{"formula": "wurtzite gallium mononitride", "case": "gallium-site manganese paired with gallium-site lithium, charge -2, spin 2, about Cs symmetry, nucleus: Ga with 4 N at 1.92 to 1.96 Å, 3.2 Å from the atom with the most spin, mean of 2 alike", "xc": "PBEsol on HSE06 geometries", "CQ(⁶⁹Ga) [MHz]": -5.60, "local spin population from Voronoi analysis [electrons]": 0.015}
{"formula": "m-hafnium(IV) oxide", "case": "hafnium-site technetium, charge +1, spin 1, about C1 symmetry, nucleus: Tc with 7 O at 1.93 to 2.15 Å, part of the defect and with the most spin", "xc": "DD-PBE0 on HSE06 geometries", "remark": "not checked against measurements", "CQ(⁹⁹Tc) [MHz]": -26.8}
{"formula": "BN", "sg": "F-43m", "case": "Mg on B's site, charge +1, spin 1, about C3v symmetry, nucleus: N with 4 B at 1.55 to 1.57 Å, 2.37 Å from the atom with the most spin, mean of 3 alike", "xc": "DFT-HSE06", "remark": "probably depends on the cell's size", "a_iso(¹⁴N) [MHz]": 1.51, "axial part b of the ¹⁴N hyperfine interaction (A∥ = a_iso + 2b) [MHz]": 1.50, "¹⁴N nuclear quadrupole coupling constant [MHz]": 0.40, "asymmetry parameter η": 0.54, "local spin population from Voronoi analysis [electrons]": 0.047, "l = 0 projected spin population in the atom's PAW sphere [electrons]": 0.002}
{"formula": "theta-aluminum(III) oxide", "case": "vacant aluminum site paired with oxygen-site nitrogen, charge 0, spin 1, on the Al site with 4 O at a mean 1.77 Å and the O site with 3 Al at a mean 1.83 Å, about Cs symmetry, nucleus: Al with 6 O at 1.89 to 1.98 Å, part of the defect, 3.75 Å from the atom with the most spin", "xc": "DFT-HSE06", "remark": "the isotropic part lacks core polarization", "smallest-magnitude principal value of the ²⁷Al hyperfine tensor [MHz]": -0.41, "intermediate-magnitude principal value of the ²⁷Al hyperfine tensor [MHz]": -0.45, "²⁷Al principal hyperfine constant Aii (largest in magnitude) [MHz]": 0.65}
{"formula": "a free-standing (11-20) film of 12 cation layers cut from hexagonal (P-3m1) La2O3", "case": "indexed on a 3.9 × 3.9 × 6.1 Å cell, bare", "xc": "r²SCAN+rVV10", "remark": "not checked against measurements", "surface stress σs parallel to the 6.08 Å side of the cell (+ tensile, − compressive) [N/m]": -0.31, "diagonal component of the surface stress tensor perpendicular to the 6.08 Å lattice vector (tension taken as positive) [N/m]": 1.47, "shear surface stress abs(f12) (axis 1 along the 6.08 Å lattice vector) [N/m]": 1.05}
{"formula": "Zn–C2H5 bond scission in adsorbed Zn(Me-amd)(C2H5) on Co(0001), giving Zn(Me-amd)* + C2H5*", "case": "Me-amd: N,N'-dimethylacetamidinate", "xc": "rev-vdW-DF2", "remark": "this method missed its lab check; an earlier saddle may be higher; a reactant or product has no intact minimum", "TS energy vs. gas-phase reactant [eV]": -1.38}
{"formula": "Ir(100) with adsorbed NH2N", "xc": "optB88-vdW//rev-vdW-DF2", "remark": "the same calculation in rev-vdW-DF2 missed its lab check", "reaction energy of formation from gaseous NH3 and gaseous H2 [eV]": 0.72}
{"formula": "hafnium metal (Hf)", "sg": "P63/mmc", "case": "under uniaxial tension along [10-10], all other stress components relaxed", "xc": "DFT-r2SCAN", "volume change at 1% tensile strain [%]": 0.5, "volume change at 2.5% tensile strain [%]": 1.2, "volume change at 5% tensile strain [%]": 2.2}
{"formula": "a-In-Ga-O (cation ratio In:Ga = 1:2)", "case": "Ga atom (bonded to 4 O; 3.32 Å from the defect) at interstitial H (charge +1; as a hydroxyl; nearest metals Ga at 2.3 Å, In at 2.7 Å, Ga at 3.1 Å, In at 3.3 Å and Ga at 3.3 Å)", "xc": "HSE06 on r²SCAN geometries", "remark": "such values missed their lab check; a learned potential made the glass", "gallium-71 quadrupolar coupling C_Q [MHz]": 20.3}
{"formula": "amorphous In-Zn oxide (In:Zn = 1:2)", "case": "In atom (with a share of the trapped electrons; neighbours O at 2.06, 2.07, 2.23 and 2.27 Å; nearest metal In at 2.66 Å; 2.91 Å from the defect) at interstitial H (charge -1; as a hydroxyl; nearest metals Zn at 2.4 Å, Zn at 2.5 Å, In at 2.9 Å, Zn at 3.0 Å and In at 3.1 Å)", "xc": "LAK ΔSCF on r²SCAN geometries", "remark": "not checked against measurements; a learned potential made the glass; it may ionize in a larger cell; metals trap two of the electrons, and in HSE06 such forms are almost never as stable as charge +1; includes a lasting rearrangement of the glass; without the cell's charged background, about 0.2 eV higher per unit of positive charge", "In 3d core-level shift (CLS) from the mean In binding energy in the pristine film [eV]": -0.47}
{"formula": "the reaction SiH(CH3)3* → Si(CH3)3* + H* on Mo(110) precovered with 4.5 N(CH3)2 per nm²", "case": "1.12 nm² cell", "xc": "r²SCAN+rVV10//rev-vdW-DF2", "remark": "the same calculation in rev-vdW-DF2 missed its lab check on clean surfaces' barriers; the layer rearranges into a higher form than its reference, and a lower one may exist", "reaction barrier measured from the adsorbed reactant [eV]": 1.17, "TS energy vs. gas-phase reactant [eV]": 0.80}
{"formula": "elemental ruthenium (Ru)", "sg": "Fm-3m", "case": "[11-2] shear on (111) at fixed hydrostatic p = 4 GPa, other σij relaxed, σ and ε taken with respect to the unsheared state at p", "xc": "DFT-r2SCAN", "relative volume change at 1.4% shear strain [%]": 0.0, "relative volume change at 3.5% shear strain [%]": 0.0, "relative volume change at 7% shear strain [%]": 0.2}
{"formula": "the aqueous oxidation of the Ge-H bond of GeH(SiH3)2-H (a cluster model of SiGe) by peracetic acid with HF", "case": "3 further explicit waters, etchant at 1 mol/L, its parts already together, one-step oxidation", "xc": "ωB97M-V/SMD//B3LYP-D4", "remark": "this method missed its lab check; B3LYP-D4 and ωB97M-V disagree, so the saddle may be misplaced; probably too high, as this functional overestimates saddles with a long O-O bond; ωB97M-V's barriers for Ge and SiGe are far above those from measured etch rates", "ΔE‡_elec(gas) contribution to ΔG‡ (25 °C) [kJ/mol]": 95.8, "solvation contribution to the Gibbs free energy of activation (implicit solvent, 25 °C) [kJ/mol]": -7.9, "ΔZPE term of the free-energy barrier ΔG‡ at 25 °C [kJ/mol]": -7.4, "thermal enthalpy contribution to the Gibbs free energy of activation at 25 °C [kJ/mol]": 4.1, "entropic contribution (−TΔS‡) to the Gibbs free energy of activation at 25 °C [kJ/mol]": 42.7}
{"formula": "hydrogen-terminated germanium (111) with one Ge-H bond per top-layer atom", "case": "etch step (*Ge)3GeH + F2(g) → (*Ge)2GeHF + *GeF (F2 breaking the Ge-Ge back bond), cell area 1.25 nm²", "xc": "r²SCAN+rVV10", "change in outward dipole moment per cell after the reaction step and removal of any gaseous product, relative to the surface before the step [e Å]": -0.12}
{"formula": "a-Ga-Zn-O (cation ratio Ga:Zn = 1:2)", "case": "O atom (of a hydroxyl; neighbours Zn at 2.01 Å (which has 4 O), Zn at 2.04 Å (4 O), Zn at 2.05 Å (4 O); H at 0.969 Å; 0.97 Å from the defect) at interstitial H (charge +1; as a hydroxyl; nearest metals Zn at 2.4 Å, Zn at 2.5 Å, Zn at 2.6 Å, Zn at 3.2 Å and Zn at 3.2 Å), 1 eV broadening applied, energy calibrant: measured ZnO peak", "xc": "LAK with a full core hole on r²SCAN geometries", "remark": "such values missed their lab check; a learned potential made the glass", "oxygen K-edge photoabsorption onset (defined by σ reaching 0.25 Mb) [eV]": 533.30, "E_centroid (O K-edge XAS, 528–548 eV) [eV]": 539.41, "location of the 1st of 2 maxima in the O K-edge absorption cross-section [eV]": 535.8, "E_peak (O K-edge XAS, 2nd of 2 peaks) [eV]": 542.3}
{"formula": "H3PO4-assisted hydrolysis of the Ge-H bond in GeH2(GeH3)-H, a Ge cluster model, in water", "case": "3 more waters included explicitly, 1 mol dm⁻³ etchant, proceeds directly with no adduct", "xc": "LC-ωPBE-D3(BJ)/SMD//B3LYP-D4", "remark": "this method missed its lab check; ωB97M-V's barriers for Ge and SiGe are far above those from measured etch rates", "activation free energy at 25 °C (largest rise from the reactants or any earlier minimum) [kJ/mol]": 155.0, "log10 of the reaction rate per bond in 1/s from the Eyring equation at 25 °C with 1 M etchant": -14.4}
{"formula": "2H-MoSe2 (P63/mmc) with I on 2.08% of the Se sites (6.7×10²⁰ cm⁻³)", "case": "bulk layered crystal, periodic array of neutral dopants, at the undoped r2SCAN+rVV10 lattice, no spin-orbit coupling", "xc": "r²SCAN on r²SCAN+rVV10 geometries", "remark": "not checked against measurements; one dopant per cell can't show mixed charge states", "number of free electrons per dopant atom": 1}
{"formula": "monoclinic ZrO2", "sg": "P21/c", "case": "Cl on O's site next to Y on Zr's site, charge +1, spin 1/2, on the O site with 3 Zr at a mean 2.09 Å, about C1 symmetry, nucleus: Cl with 2 O at 2.37 to 2.70 Å, 3 Zr at 2.47 to 3.03 Å and 1 Y at 2.74 Å, part of the defect, 2.37 Å from the atom with the most spin", "xc": "PBEsol on HSE06 geometries", "remark": "this charge is never the stable one; the sign means little, as η is near 1", "³⁵Cl quadrupole coupling constant [MHz]": -21.8}
{"formula": "a-In-Zn-O (cation ratio In:Zn = 1:3)", "case": "O atom (bonded to 1 In and 3 Zn; 3.49 Å from the defect) at an O vacancy (charge +2; the missing O was bonded to 1 In and 3 Zn; nearest metals Zn at 2.4 Å, In at 2.4 Å, Zn at 2.5 Å, Zn at 2.7 Å and Zn at 2.9 Å)", "xc": "DFT-r2SCAN", "remark": "not checked against measurements; a learned potential made the glass; without the cell's charged background, about 0.2 eV higher per unit of positive charge; with the core hole its sign may differ", "O 1s binding energy shift without final-state effects, relative to the O average in the defect-free film [eV]": 0.41, "initial-state contribution to the O 1s binding energy shift, referenced to the same atom with no defect present [eV]": 0.11}
{"formula": "bixbyite diindium trioxide", "case": "indium-site beryllium, charge +1, spin 1, on the In site with 6 O at a mean 2.19 Å, about C1 symmetry, nucleus: In with 6 O at 2.14 to 2.32 Å, 2.24 Å from the atom with the most spin", "xc": "r²SCAN on HSE06 geometries", "remark": "a lower, rearranged state exists; the isotropic part lacks core polarization", "¹¹⁵In isotropic hyperfine constant [MHz]": -39.4, "¹¹⁵In dipolar hyperfine coupling T (A∥ = A_iso + 2T) [MHz]": -1.01}
{"formula": "w-aluminium nitride", "case": "aluminum-site potassium, total spin moment of 0 μB in the 0 charge state and 1 μB in the -1 charge state", "xc": "HISS", "remark": "the spin is unsure; may be a broken-symmetry spin state; such values missed their lab check", "reorganization energy in charge state 0, from the optimized geometry of charge state -1 [eV]": 0.95, "electron–phonon coupling strength (Huang–Rhys factor) in charge state 0, from the geometry of charge state -1": 20, "1D effective phonon energy ħΩ, charge 0, 0/-1 CCD [meV]": 42, "reorganization energy in charge state -1, from the optimized geometry of charge state 0 [eV]": 0.97, "electron–phonon coupling strength (Huang–Rhys factor) in charge state -1, from the geometry of charge state 0": 19, "1D effective phonon energy ħΩ, charge -1, 0/-1 CCD [meV]": 45}
{"formula": "glassy Ga2O3", "case": "Ga atom (neighbours O at 1.95, 2.00, 2.09, 2.32 and 2.34 Å; H at 1.55 Å; nearest metal Ga at 3.07 Å; 1.55 Å from the defect) at interstitial H (charge -1; as H on metal; nearest metals Ga at 1.6 Å, Ga at 2.8 Å, Ga at 2.9 Å, Ga at 3.0 Å and Ga at 3.2 Å)", "xc": "HSE06 on r²SCAN geometries", "remark": "such values missed their lab check; a learned potential made the glass; usually not the lowest form at this charge", "gallium-71 quadrupolar coupling C_Q [MHz]": -38.3, "electric field gradient asymmetry parameter": 0.49}
{"formula": "wurtzite-structured Al0.67Sc0.33N(0001) thin film with ruthenium (0001) top and bottom electrodes shorted together", "case": "8 cation planes thick, ordered alloy with zigzag chains of the rarer cation, hcp Ru strained to fit the film, abrupt single-domain model, with 1 N added for each outermost cation at its top interface, polarized away from the top interface", "xc": "TASK on r²SCAN+rVV10 geometries", "remark": "the same calculation in HSE06 missed its lab check", "electron barrier height for polarization directed away from the interface [eV]": 3.04, "electron injection barrier at the electrode to which the polarization points [eV]": 2.00, "hole barrier height for polarization directed away from the interface [eV]": 0.70, "φBp at the interface where P points from the film into the electrode [eV]": 1.74}
{"formula": "gaseous Mo((CH3)3CNH)Br3", "xc": "PBE0-D3(BJ)//ωB97X-D3(BJ)", "remark": "the singlet is spin-contaminated, so the true gap may be twice this", "ΔEST (singlet minus triplet) [kJ/mol]": 30.7}
{"formula": "tetragonal (P42/nmc) phase of ZrO2 doped with Ho on 12.5% of cation sites, with 3.12% of the O sites vacant for charge compensation", "case": "fully relaxed, single Zr28Ho4O62 SQS", "xc": "DFT-HSE06", "remark": "not checked against measurements", "shortest pseudocubic lattice parameter [Å]": 5.125, "intermediate pseudocubic lattice parameter [Å]": 5.127, "pseudocubic long-axis length [Å]": 5.155}
{"formula": "a-InGaZnO (In:Ga:Zn = 2:1:3)", "case": "Zn atom (neighbours O at 1.89, 1.94, 1.97 and 2.05 Å; nearest metal Zn at 2.73 Å; 2.72 Å from the defect) at interstitial H (charge +1; as a hydroxyl; nearest metals Ga at 2.4 Å, In at 2.5 Å, Zn at 2.6 Å, Zn at 2.7 Å and In at 3.2 Å)", "xc": "LAK ΔSCF on r²SCAN geometries", "remark": "not checked against measurements; a learned potential made the glass; includes a lasting rearrangement of the glass; without the cell's charged background, about 0.2 eV higher per unit of positive charge", "Zn 2p core-level shift (CLS) from the mean Zn binding energy in the pristine film [eV]": 0.13}
{"formula": "one adsorbed ruthenium atom on a dimerized Si(100)-(2×1) surface whose dimer atoms each carry a single hydrogen atom", "xc": "rev-vdW-DF2", "remark": "the same calculation in r2SCAN+rVV10 missed its lab check on metal adatoms; the adatom is metastable, as it's lower once it enters or rearranges the surface; it lies within the top layers, so is no ordinary adatom; functionals disagree on its spin", "energy of adsorption from the free atom (negative for stable adsorption) [eV]": -4.975}
{"formula": "amorphous Ta3N5", "case": "reaction Ta-N + H2 → Ta-H + H-N of one molecule with one Ta-N bond, at the bond with the lowest transition state found", "xc": "r²SCAN on r²SCAN+rVV10 geometries", "remark": "barely checked against measurements; a learned potential made the glass; probably about 0.2 eV too low, to judge by coupled cluster on molecules; the search is unsure in glasses with a metal; the attacked bond doesn't fully break", "reaction barrier measured from the molecule's most stable state beside the bond [eV]": 0.25}
{"formula": "copper dialuminide (CuAl2)", "sg": "I4/mcm", "case": "free-standing (110) nanofilm (thickness 3.11 nm), atomic layers: 29, termination: Al on both faces, as-cut spacing to next Al layer: 1.35 Å, adsorbate: ordered N on top face, coverage: 4.9 atoms/nm², temperature: 300 K, transport direction: [1-1-1]", "xc": "DFT-r2SCAN", "remark": "not checked against measurements", "conductance per unit width in the ballistic limit [G₀/nm]": 22.6, "Sharvin conductance per unit area [×10¹⁵ S/m²]": 0.565, "ratio of ballistic conductance per cross-sectional area to that of the bulk": 0.591, "conductivity relative to bulk at the same constant relaxation time": 0.397, "ballistic conductance ratio G/G_clean (same crystallographic direction)": 0.716}
{"formula": "tetragonal strontium titanium trioxide", "case": "titanium-site iridium, charge +2, spin 3/2, about C1 symmetry, nucleus: O with 1 Ir at 1.89 Å, 1 Ti at 2.13 Å and 2 Sr at 2.72 to 2.76 Å, 1.89 Å from the atom with the most spin", "xc": "r²SCAN on HSE06 geometries", "remark": "some of the distortion may be the host's own", "¹⁷O nuclear quadrupole coupling e²Qq/h [MHz]": -4.87, "local spin population from Voronoi analysis [electrons]": 0.239}
{"formula": "gaseous CoCp(CO)(thf)", "case": "name: carbonyl(cyclopentadienyl)(tetrahydrofuran)cobalt", "xc": "G0W0@ωB97X-D3(BJ)//ωB97X-D3(BJ)", "remark": "not checked against measurements; a ground state's spin is unsure", "IE of occupied level 1, numbered from the top with degenerate levels merged [eV]": 6.4, "IE of occupied level 2, numbered from the top with degenerate levels merged [eV]": 6.7, "IE of occupied level 3, numbered from the top with degenerate levels merged [eV]": 6.8, "IE of occupied level 4, numbered from the top with degenerate levels merged [eV]": 7.2, "IE of occupied level 5, numbered from the top with degenerate levels merged [eV]": 7.7, "IE of occupied level 6, numbered from the top with degenerate levels merged [eV]": 7.7}
{"formula": "HfSiO4", "sg": "I41/amd", "case": "La on Hf's site, charge 0, spin 1/2, about C1 symmetry, nucleus: O with 1 Si at 1.65 Å and 1 Hf at 2.09 Å, with the most spin", "xc": "r²SCAN on HSE06 geometries", "remark": "the defect's images may have set the spin's place", "¹⁷O nuclear quadrupole coupling e²Qq/h [MHz]": -7.71, "local spin population from Voronoi analysis [electrons]": 0.493}